- HgMg3Se4 (P-43m, no. 215), Li on the Hg site, growth conditions most conducive to defect formation: r2SCAN+rVV10 with HSE06 band edges (remark: further charges may be stable) formation energy with Fermi level in mid gap 0.47 eV
- Zn2GeSiP4 (101) surface (I-4, no. 82), P-terminated, with Zn beneath, from the bulk band edges: DFT-HSE06 ionization potential 6.01 eV
- CdMgTe2 (P3m1, no. 156), Te-on-Cd antisite defect: DFT-HSE06 (remark: further charges may be stable) transition level above valence band (+2/+1) 0.28 eV, transition level below conduction band (+2/+1) 1.94 eV, transition level above valence band (+1/0) 0.61 eV, transition level below conduction band (+1/0) 1.61 eV, transition level above valence band (0/-2) 1.65 eV, transition level below conduction band (0/-2) 0.57 eV
- RhCa2B (C2/m, no. 12): r2SCAN+rVV10 layer spacing in the crystal 7.71 Å, shortest contact between layers 3.99 Å
- AlPt2TiSr (001) surface (I-4m2, no. 119), Pt-terminated, with TiAl beneath: DFT-r2SCAN work function 4.37 eV
- α-Al2O3, Zn-Zr pair (Zn_Al–Zr_Al): DFT-HSE06 transition level above valence band (+2/+1) 0.12 eV, transition level below conduction band (+2/+1) 7.99 eV, transition level above valence band (+1/0) 0.57 eV, transition level below conduction band (+1/0) 7.53 eV, transition level above valence band (0/-1) 6.63 eV, transition level below conduction band (0/-1) 1.48 eV
- SnBa5Te6 (C2/m, no. 12), Te vacancy defect, 4i position, fractional coordinates 0.26, 0, 0.74: DFT-HSE06 (remark: further charges may be stable) transition level above valence band (+2/+1) 1.66 eV, transition level below conduction band (+2/+1) 0.63 eV, transition level above valence band (+1/0) 1.86 eV, transition level below conduction band (+1/0) 0.44 eV
- Ag2BaGeSe4 (I222, no. 23), Al on the Ge site: r2SCAN+rVV10 with HSE06 band edges (remark: Its formation energy is below zero at every Fermi level, so either the crystal takes up this defect in bulk, or a competing phase that would limit it isn't listed) transition level above valence band (0/-1) 0.04 eV, transition level below conduction band (0/-1) 0.89 eV
- delafossite AgScO2 (R-3m), interstitial Sc: r2SCAN with HSE06 band edges zero phonon line (hole capture at charge +2) 2.15 eV, relaxation energy (hole capture at charge +2) 0.56 eV, mean phonon energy (hole capture at charge +2) 45 meV, lower bound on the Huang Rhys factor (hole capture at charge +2) 12.6, classical barrier to nonradiative capture (hole capture at charge +2) 1.11 eV, emission peak if radiative (hole capture at charge +2) 1.58 eV
- PuNi5 (P6/mmm), (10-10) surface, ending in PuNi over Ni: DFT-r2SCAN work function 3.43 eV
- CuBa2F6 (110) surface (Cmce, no. 64), F-terminated, with Ba beneath: DFT-r2SCAN surface energy 0.61 J/m²
- Zn4Cu2Sr9O14 (C2/m, no. 12), Tb on the Sr site, 4i position, fractional coordinates 0.19, 0, 0.73: r2SCAN with HSE06 band edges (remark: 4f levels left out) transition level above valence band (+1/-1) 3.25 eV, transition level below conduction band (+1/-1) 0.38 eV
- hexagonal perovskite MgBa3Sb2O9, Ba vacancy defect, 4f position, fractional coordinates 1/3, 2/3, 0.09: r2SCAN with HSE06 band edges emission width at 300 K (electron capture at charge -1) 0.67 eV
- ZnErCsSe3 (Cmcm, no. 63), Er vacancy defect, growth conditions most conducive to defect formation: r2SCAN+rVV10 with HSE06 band edges (remark: further charges may be stable) formation energy with Fermi level at valence band top (charge +3) 2.18 eV, formation energy with Fermi level at valence band top (charge +2) 1.82 eV, formation energy with Fermi level at valence band top (charge +1) 1.67 eV, formation energy with Fermi level at valence band top (charge 0) 2.41 eV, formation energy with Fermi level at valence band top (charge -1) 3.11 eV, formation energy with Fermi level at valence band top (charge -2) 4.12 eV
- Sr2V0.25Sn0.75O4 (I4/mmm, no. 139), random alloy: r2SCAN+U mixing energy 3.4 meV/atom, interaction parameter 0.126 eV per shared site, net spin moment 0.00 μB/atom, density 5.58 g/cm³, volume above Vegard's law 0.3 %
- Ba2Si3O8 (P21), (102) surface, ending in 2 Ba over 2 O and 2 O, from the bulk band edges: DFT-r2SCAN electron affinity -0.90 eV